We ran DFT-LDA on a (1 1 0)-oriented ZrSc3 surface (P4/mmm, no. 123) (film 6.8 angstroms in thickness) (remark: doubtful: it includes the strain energy of another functional's geometry) and found that its surface energy is 1.5 J/m2.
When the (110) surface of AgCu2Al (P4mm) (8.7 Å film) is calculated with DFT-LDA (remark: doubtful: it includes the strain energy of another functional's geometry), the surface energy is 1.4 J/m2.